Computed values

Within r2SCAN, C substituting for O (4-fold site) in bridgmanite (MgSiO3) in Pnma (1 in 24) is found to have a substitution energy of 8.87 eV. Within HSE06, the Pt_Al defect in cubic double perovskite Sr2AlTaO6 (site fraction 1/4) (remark: doubtful: it includes the strain energy of another functional's geometry) is found to have a substitution energy of 9.02 eV. The Se_O defect (site 3 of 4) in triclinic Fe2Bi5O12 in P-1 (site fraction 1/24) was studied in r2SCAN+rVV10 (remark: not the ground state; doubtful: it includes the strain energy of another functional's geometry), where its substitution energy equals 2.22 eV. Within AM05, the In_Tl defect (6-fold site) in monoclinic Cs2Tl3Br5 in C2/m (site fraction 1/9) is found to have a substitution energy of 0.46 eV. The In_Cd defect in α-Cs2CdI4 in P2_1/m (site fraction 1/4) was studied in HSE06 (remark: doubtful: it includes the strain energy of another functional's geometry), where its substitution energy equals 1.17 eV. Within SevenNet-0 (machine-learned potential), the Rb_Cs defect (site 2 of 2) in trigonal Cs3As2Cl9 in P-3m1 (site fraction 1/6) is found to have a substitution energy of 0.18 eV. The Ni_Co defect in tetragonal SrVCoP2 in I-4m2 (site fraction 1/5) was studied in MACE-MPA-0 (machine-learned potential), where its substitution energy equals -0.12 eV. Pd substituting for Cd in Cu2CdSiS4 in Pmn21 (1 in 4) was studied in PBEsol, where its substitution energy equals 1.44 eV. Within r2SCAN, the Rh_Co defect (site 1 of 2) in monoclinic MgCo6Zn6 in C2/m (site fraction 1/12) (remark: doubtful: it includes the strain energy of another functional's geometry) is found to have a substitution energy of -0.43 eV. The Cd_Ga defect in trigonal AgGaP2Se6 in P-31c (site fraction 1/4) was studied in SevenNet-l3i5+D3(BJ) (machine-learned potential), where its substitution energy equals 0.14 eV. Within optB88-vdW, the W_Nb defect in tetragonal ordered Ta2.5Nb0.5Rh in P-4m2 (site fraction 1/4) (remark: doubtful: it includes the strain energy of another functional's geometry) is found to have a substitution energy of 0.40 eV. The S_P defect (next to 3 Ta and 3 W) in hexagonal TaW2MoP4 in P-6m2 (site fraction 1/16) was studied in SevenNet-l3i5 (machine-learned potential), where its substitution energy equals 0.64 eV. Within PBEsol, the Cd_Al defect (site 2 of 5) in monoclinic ordered Ga0.375Al0.625As in Pm (site fraction 1/10) is found to have a substitution energy of 1.47 eV. The Ga_Au defect in tetragonal CaPd2Au4 in I4/mmm (site fraction 1/16) was studied in PET-MAD-S 1.6 (machine-learned potential), where its substitution energy equals -0.62 eV. The Zr_Ti defect in trigonal TiSn3S2Se6 in P3m1 (site fraction 1/4) was studied in optB88-vdW (remark: doubtful: it includes the strain energy of another functional's geometry), where its substitution energy equals -0.94 eV. Within r2SCAN+rVV10, the Ti_Zr defect in orthorhombic Zr2Al3 in Fdd2 (site fraction 1/12) (remark: doubtful: it includes the strain energy of another functional's geometry) is found to have a substitution energy of 0.59 eV. The Si_Ga defect in cubic Ca3GaO in Pm-3m (site fraction 1/7) was studied in PET-OMAD-S (machine-learned potential), where its substitution energy equals -0.46 eV. Within PBEsol, Si substituting for Sn in La2Sn2O7 in Fd-3m (1 in 8) is found to have a substitution energy of -1.85 eV. Within PBEsol+D3, Al substituting for Sn (site 4 of 7) in MgSn7O8 in I4mm (1 in 14) (remark: doubtful: it includes the strain energy of another functional's geometry) is found to have a substitution energy of -1.43 eV. Within PET-OMat-S (machine-learned potential), the Ni_Rh defect in tetragonal Mg2NbRh4In in P4/mmm (site fraction 1/16) is found to have a substitution energy of 0.94 eV. Within r2SCAN+rVV10, P substituting for Se (site 2 of 5) in Pt5SSe5Te4 in P3m1 (1 in 15) is found to have a substitution energy of 0.22 eV. Cl substituting for F (site 1 of 4) in MgAu2F8 in P21/c (1 in 32) was studied in PET-MAD-S 1.6 (machine-learned potential), where its substitution energy equals 1.72 eV. Zn substituting for B (next to 2 N) in B5N2P2As in I-4m2 (1 in 25) was studied in PBEsol, where its substitution energy equals 0.38 eV. The Cu_Au defect in hexagonal Ti4AuC2As in P-6m2 (site fraction 1/4) was studied in r2SCAN+SOC, where its substitution energy equals 1.11 eV. Within HSE06, Cd substituting for Zn (site 1 of 3) in CaZn11 in I41/amd (1 in 22) is found to have a substitution energy of 0.00 eV. Within PBEsol, the Nb_Ta defect (site 1 of 3) in a sheet of Ta5S8 (site fraction 1/10) is found to have a substitution energy of -0.41 eV. The S_B defect in hexagonal MgB2 (site fraction 1/48) was studied in LDA (remark: doubtful: it includes the strain energy of another functional's geometry), where its substitution energy equals -0.43 eV. The Ti_Nb defect in trigonal HfNb2C3 in P-3m1 (site fraction 1/8) was studied in PET-MAD-S 1.6 (machine-learned potential), where its substitution energy equals -0.73 eV. Within r2SCAN, the Bi_Ge defect (site 2 of 6) in trigonal PbSi5Ge6 in P3m1 (site fraction 1/18) is found to have a substitution energy of 1.21 eV. The As_Te defect in 1T-HfTe2 (site fraction 1/18) was studied in HSE06+D3(BJ), where its substitution energy equals 0.87 eV. The Ag_Ru defect in orthorhombic Ta2RuCo5 in Cmmm (site fraction 1/4) was studied in PBEsol, where its substitution energy equals 1.22 eV. Within vdW-DF3-opt2, the P_In defect in rh-In2O3 (site fraction 1/16) (remark: doubtful: it includes the strain energy of another functional's geometry) is found to have a substitution energy of 1.65 eV.